Calculated properties

GGA-PBEsol run on In (space group I4/mmm) finished: D_calc = 7.449 g/cm3; vs measured: density 7.29 g/cm³ (tetragonal, calculated from X-ray cell)
PET-MAD-S 1.6 (machine-learned potential) run on Sr2ZnN2 (strontium zinc nitride) (space group I4/mmm), +0.75% (001) biaxial strain finished: strain energy = 0.924 meV atom⁻¹, mean in-plane stress (negative in compression) = 1.026 GPa
r²SCAN run on La3YN (lanthanum yttrium nitride) (space group Pm-3m) finished: ν_VRH = 0.271, polycrystalline longitudinal sound velocity = 3.892 km s⁻¹, aggregate shear-wave velocity V_S = 2.181 km s⁻¹, θ_D from elastic constants = 235.8 K
SevenNet-l3i5 (machine-learned potential) run on NaCl-type LaTe finished: formation enthalpy = -1.60 eV/atom; vs measured: formation enthalpy -279.2 kJ/mol, or -1.447 eV/atom (298 K, Knudsen effusion mass spectrometry)